Task: estimate the r²SCAN ΔSCF on r²SCAN+rVV10 geometries result for a surface Zr atom (bonded to 6 O, and to F of the adsorbate; 1.6 Å below the adsorbate-free surface's top heavy atom) beside intact adsorbed XeF2 on hydroxylated m-ZrO2(-111) at a bridging OH coverage of 4.5 nm⁻² (coverage 0.75 × 10¹⁴ cm⁻²) (remark: its lab check passed, but had no case like this; its calibration, in a metal, may not carry over; at best metastable, as a reacted form is lower; less sure for a transition metal in a compound).
Answer: Zr 3d5/2 core-level binding energy (CLBE, from the surface's pre-adsorption vacuum level, aligned to one measured peak) 185.95 eV

Task: estimate the HSE06 ΔSCF on r²SCAN+rVV10 geometries result for a Zr atom (in C8H24N4Zr; bonded to 4 N, and to 2 F of the surface) of reacted Zr(NMe2)4 (split into C4H12F2N2Zr (with F2 from the slab, with no bond to the surface) and 2 × C2H6N (on Si)) on dimerized Si(100) (2×1) with a monolayer of F, one on each dimer atom (coverage 0.85 × 10¹⁴ cm⁻²) (remark: its lab check passed, but had no case like this; its calibration, in a metal, may not carry over; other products may be lower; less sure for a transition metal in a compound).
Answer: Zr 3d5/2 core-level binding energy (CLBE, from the surface's pre-adsorption vacuum level, aligned to one measured peak) 186.75 eV